Compound; Symmetry; Theory; Computed band gap [eV]
BeSn4O2(BO3)2; P-4, no. 81; hybrid DFT (HSE06); 2.15
Li2PtP2; P21/c, no. 14; hybrid DFT (HSE06); 0.00
Al9BAsN9; P3m1, no. 156; hybrid DFT (HSE06); 1.38
LiGeSbTe3; Cm; r2SCAN+rVV10; 0.00
Na(NH3)I; P21/m, no. 11; r2SCAN+rVV10; 4.06
CaSiP; P-6m2, no. 187; DFT (PBE); 0.00
CsCuC4O4; Cm; DD-r2SCANH with spin-orbit coupling; 5.80
lithium molybdate; I-42m, no. 121; hybrid DFT (HSE06); 6.02